harmonic phonons (r2SCAN+U, with PBEsol+U's Born charges) run on Cu2Mg(PO4)2 [P2_1/c] finished: r2SCAN+U frequency of the lowest zone-center optical mode (imaginary reported as negative) = 71 1/cm, highest Γ-point phonon frequency without LO-TO splitting (r2SCAN+U) = 1129 1/cm, r2SCAN+U frequency of the lowest cell-doubling zone-boundary phonon (imaginary modes listed as negative) = 45 1/cm, wavenumber of the largest imaginary mode at the r²SCAN+U level (written as negative, 0 if absent) = 0 1/cm, maximum phonon frequency (r2SCAN+U) = 1191 1/cm, r²SCAN+U mean phonon frequency ⟨ω⟩ = 472 1/cm
harmonic phonons (r2SCAN+U, with PBEsol+U's Born charges) run on titanium vanadium oxide (Ti2VO4) [C2/m] finished: r2SCAN+U frequency of the lowest zone-center optical mode (imaginary reported as negative) = 191 1/cm, highest Γ-point phonon frequency without LO-TO splitting (r2SCAN+U) = 650 1/cm, r2SCAN+U frequency of the lowest cell-doubling zone-boundary phonon (imaginary modes listed as negative) = 94 1/cm, wavenumber of the largest imaginary mode at the r²SCAN+U level (written as negative, 0 if absent) = 0 1/cm, maximum phonon frequency (r2SCAN+U) = 756 1/cm, r²SCAN+U mean phonon frequency ⟨ω⟩ = 367 1/cm